Computed values

PBE run on HfTeSe, isolated sheet finished: WF = 4.9 eV
rSCAN run on ordered K₀.₂Na₀.₈Cl in #12, neutral Na interstitial, 30 atoms per supercell (remark: doubtful: the moment doesn't fit the electron count, so bands are partly filled on this k-mesh) finished: total magnetic moment per cell = 0.556 Bohr magnetons, maximum local spin moment = 0.018 Bohr magnetons
r2SCAN run on MoW₂TaN₄ in #38 finished: a-axis lattice constant = 2.879 Å, b-axis length = 5.764 Å, cell length c = 9.995 Å
PET-OMat-S (machine-learned potential) run on InZn₃Se₃S in #123 finished: formation enthalpy = -0.4 eV/atom